crystal; space group; theory; result
Al₃IrY₄; Pmm2, #25; DFT-r2SCAN; "plasma frequency 2.99 eV; rms Fermi velocity 3.36 ×10⁵ m/s; resistivity times mean free path 19.6 ×10⁻¹⁶ Ω m²; lowest plasma frequency 1.53 eV; highest plasma frequency 3.96 eV; resistivity times mean free path along best axis 11.6 ×10⁻¹⁶ Ω m²"
HfNbZn₄; F4̄3m, #216; DFT-r2SCAN; "permittivity at 633 nm (ε1) 1.9; permittivity at 633 nm (ε2) 18"
BiIn3S4; Cc; r2SCAN+rVV10; "shear modulus 15.8 GPa; Young's modulus 41.6 GPa; Poisson ratio 0.31; density 5.57 g/cm³; hydrostatic bulk modulus 35.8 GPa; universal anisotropy index 0.58"
Mo₂V; Cmcm, #63; DFT-r2SCAN; "mean Bader basin volume (V) 10.8 Å³; mean Bader basin volume (Mo) 16.7 Å³"
B₅CdO₁₀Rb₃; P2₁/c, #14; DFT-r2SCAN; "energy above hull 0.0 meV/atom; cohesive energy 5.69 eV/atom; density 3.38 g/cm³"
Ba₂Bi₃Pd₄Sr; P4̄m2, #115; r2SCAN+rVV10; volume 26.9 Å³/atom
MgS₂Zn; Pna2₁, #33; DFT-r2SCAN; electron effective mass 0.26 m_e
BaP₂V₂; I4/mmm, #139; DFT-r2SCAN; "absorption of a small sphere in water (400 to 700 nm) 16 μm²/μm³; absorption of a small sphere in water (700 to 1350 nm) 6.7 μm²/μm³"